When GaN (hexagonal, P63mc) with 6.25% As occupancy on the N site (2.7×10²¹ cm⁻³) (periodic array of neutral dopants, at the undoped r2SCAN lattice, no spin-orbit coupling) is calculated with LAK on r²SCAN geometries (remark: not checked against measurements), the host-band free-carrier count per dopant is 0.00. We ran rev-vdW-DF2 on the reaction MoCl5* → MoCl4* + Cl* on Mo(110) precovered with 14.3 Al per nm² (1.12 nm² cell) (remark: this method missed its lab check on clean surfaces' barriers; it may split as it lands) and found that its activation energy from the adsorbed reactant is 0.06 eV. We ran rev-vdW-DF2//r²SCAN+rVV10 on the ligand transfer F* + B(CH3)3 → CH3* + BF(CH3)2, which hands CH3 to a top In atom (originally bonded to 6 F) on InF3(01-12) surface (1.17 nm² cell) (remark: r2SCAN+rVV10 missed its lab check on barriers) and found that its activation energy from the adsorbed state is 0.05 eV, its relative energy of the transition state, with the separated reactants as zero is -0.29 eV and its backward barrier from the adsorbed product state is 0.52 eV. When a Zn atom (neighbours O at 1.94, 1.99, 2.00 and 2.02 Å; nearest metal Zn at 2.83 Å; 3.67 Å from the defect) at an O vacancy (charge +1; the missing O was bonded to 2 In and 1 Zn; nearest metals In at 2.1 Å, Zn at 2.4 Å, Zn at 2.8 Å, Zn at 3.7 Å and Ga at 4.0 Å) in low-density amorphous structure of InGaZnO4 at 4.75 grams per cubic centimetre is calculated with LAK on r²SCAN geometries (remark: a learned potential made the glass; this form is never the stable one in HSE06), the s-projected atomic spin population (PAW sphere) is 0.003 electrons, the p spin population ρ_p inside the atom's PAW sphere is 0.002 electrons and the net spin of d character in the atom's projector augmented-wave sphere is 0.002 electrons. When F replacing O complexed with a vacant O site in cubic yttrium(III) oxide (space group Ia-3, no. 206) (charge 0, spin 1/2, about C1 symmetry) is calculated with r²SCAN on HSE06 geometries, the sum of F atomic spin populations is 0.05 electrons, the sum of O atomic spin populations is 0.31 electrons and the sum of Y atomic spin populations is 0.63 electrons. When interstitial Ar in BiSbTe3 (space group P2/m) (an ordered alloy) is calculated with r²SCAN+rVV10, the d_min(Ar–Te), q = 0 is 3.16 Å. We ran rev-vdW-DF2//r²SCAN+rVV10 on the reaction O(surface) + 1/2 S2(g) → S(surface) + 1/2 O2(g) on initially bare rutile GeO2(110), after replacing 0.9 O per nm² by S (1.07 nm² cell) (remark: not checked against measurements; sensitive to the slab's thickness) and found that its average reaction energy from zero to this coverage is 1.61 eV. When Co diffusion by exchange with a vacancy in HfB2 (hafnium diboride) (space group P6/mmm, no. 191) (on Hf's site, paired with a vacancy of Hf) is calculated with optB86b-vdW on r²SCAN geometries (remark: not checked against measurements; may not be converged with the cell's size), the solute–vacancy binding enthalpy at 0 K (positive when the pair is bound) is -0.03 eV. When an ordered monolayer of the alcohol C10H5F17O (R-OH → RO* + H*, R = 1H,1H,2H,2H-perfluorodecyl, H* on a surface anion) on bare tetragonal SrTiO3(001), TiO2-ended (2.2 molecules per nm², 2 per cell) is calculated with rev-vdW-DF2 (remark: this kind of calculation missed its lab check; such tilts were far too large), the average angle between the molecular tails and the surface normal is 53 degrees. We ran r²SCAN on r²SCAN+rVV10 geometries on a surface Cu atom (bonded to 9 Cu, and to O of the adsorbate; 0.1 Å above the adsorbate-free surface's top heavy atom) beside intact adsorbed POCl3 on bare Cu(111) (coverage 1.14 per nm²) (remark: at best metastable, as a reacted form is lower) and found that its net Bader charge of the copper atom in the ground state is 0.14 e and its Cu Bader charge (core-hole state, incl. hole charge) is 0.64 e. When the band of the bend of CH bonded to two C and Ru (mixed with the rock of CH3 bonded to C; the 3rd highest in wavenumber of 4 such; 2 modes per cell) at the reacting site after the step Cu(acac)2 → Cu(acac)* + acac* on clean (0001) surface of ruthenium (1.0 nm² cell) is calculated with r²SCAN+rVV10 (remark: such values missed their lab check in r2SCAN+rVV10; the product may have lower forms), the lower end of the band's harmonic frequency range is 910 1/cm and the harmonic wave number of the uppermost mode in the band is 936 1/cm. We ran HSE06 hybrid DFT on C on O's site next to F on O's site in bixbyite In2O3 (space group Ia-3) (charge 0, spin 1/2, about C1 symmetry) (remark: this charge is never the stable one) and found that its sum of C atomic spin populations is 0.69 electrons, its sum of F atomic spin populations is 0.01 electrons, its sum of In atomic spin populations is 0.09 electrons and its sum of O atomic spin populations is 0.22 electrons. We ran r²SCAN+rVV10 on a 3-atom Co cluster on bare Si(100), with buckled dimers (p(2×2)) (lowest form found, unreacted with the surface) (remark: this method missed its lab check; an atom lies within the surface; the intact adatom is only metastable; rests on an intact structure that is metastable against reacting with the surface; the flat form isn't level) and found that its energy gain per atom on clustering of isolated adatoms (positive if clustering is favourable) is 0.13 eV. We ran r²SCAN+rVV10 on HfO2:Al,P (3.12 and 3.12 cat%, respectively) in the monoclinic P21/c phase (stress-free, one quasi-random Hf30AlPO64 cell) and found that its CN_eff(Al) is 5.7, its mean bond length around Al is 1.953 Å, its CN_eff(Hf) is 6.5, its mean bond length around Hf is 2.117 Å, its CN_eff(P) is 4.0 and its mean bond length around P is 1.559 Å. We ran HSE06 on r²SCAN+rVV10 geometries on monolayer ZrSe2 on a polar monolayer of α-In2Se3-type Al2Se3 (1×1 on 1×1 cells, the polar layer strained to fit, the polar layer's dipole towards ZrSe2, which lies on its fourfold side) (remark: not checked against measurements) and found that its E_VBM − E_vac(top) at 0.25 of the way from Γ to M is -5.339 eV, its VBM weight on layer 1 from the bottom is 100 %, its VBM weight on layer 2 from the bottom is 0.00 %, its E_C(M) − E_vac,top is -5.009 eV, its fraction of the CBM state localized on layer 1 from the bottom is 1 % and its fraction of the CBM state localized on layer 2 from the bottom is 99 %. We ran r²SCAN on HSE06 geometries on vanadium (V, which isn't a vacancy) on Si's site in beta-Si3N4 (space group P63/m) (charge 0, spin 1/2, about Cs symmetry, nucleus: N with 3 Si at 1.73 to 1.74 Å, 4.22 Å from the atom with the most spin, mean of 2 alike) and found that its ¹⁴N quadrupole coupling constant e²qQ/h is -2.26 MHz and its Voronoi spin population of the atom is 0.001 electrons.